Calculated properties

## wolframite-type scandium orthotantalate (space group P2/c)
DFT-HSE06 results
theoretical VBM–CBM gap: 5.83 eV

## In2AsN (space group P4/mmm), at 2 GPa
r2SCAN+SOC results
density of states within about 0.2 eV of the Fermi energy: 0.408 states/eV per atom
avg. Fermi velocity vF: 5.100 10⁵ m/s